Simulation summary

1. C on O's site with added H near the interface of amorphous HfO2 on amorphous In3GaZn2O8, 0.5 Å into the amorphous In3GaZn2O8 from interface 1: TASK (remark: one site in one model; the glass itself may hold the carrier; the passivant doesn't stay bonded at the defect; the defect moves or rebonds away from this site; includes a wider rearrangement of the stack; the same calculation in HSE06 missed its lab check) Fermi level above the amorphous In3GaZn2O8 VBM at which charge states +7 and +3 have equal formation energy 1.68 eV